DFT results

We ran RPBE-D3//r²SCAN+rVV10 on W(NtBu)2(NMe2)2 adsorbed on α-cristobalite SiO2(101) with 2.4 OSiMe3 and 2.4 OH per nm² (coverage 0.61 per nm², intact) (remark: not checked against measurements; one of several forms of this termination) and found that its adsorption energy E_ads (negative = exothermic) is -0.86 eV.